DFT results

Al2Mo4O9 [P-3]
functional: r2SCAN+U
magnetic moment: 0.00 μB per atom

NaFe3Pt2O9 [P63/mcm]
functional: r2SCAN+U
density: 7.23 g/cm³
energy above competing phases: 46 meV/atom

Fe₂(SO₄)₂(OH)₂·7H₂O [P1]
functional: r2SCAN+U+rVV10
calculated least direct gap: 2.81 eV

Cr₂Ga₃Si [P4mm]
functional: r²SCAN
formation energy: -0.08 eV per atom

TeSO [P2₁]
functional: r2SCAN+rVV10
calculated least direct gap: 1.22 eV

Ba2ReCO3 [Immm]
functional: r²SCAN
formation energy: -1.71 eV per atom

Sc₂NiCu [Pm3̄m]
functional: r²SCAN
formation energy: -0.37 eV per atom

Cu₃BeTe₄(114) surface [I4̄2m]
functional: r2SCAN+rVV10
surface energy: 0.56 J/m²

Ni6PtGa [P4/mmm]
functional: GGA-PBEsol
density: 11.23 g/cm³
energy above competing phases: 45 meV/atom
states at Fermi level: 1.63 per eV per atom

NbCoB [Cmcm]
functional: r²SCAN
volume: 11.2 Å³ per atom

YMgPTe [Pnma]
functional: HSE
calculated band gap: 0.93 eV

Nb₂VS₄ [Pmma]
functional: r2SCAN+rVV10
volume: 17.0 Å³ per atom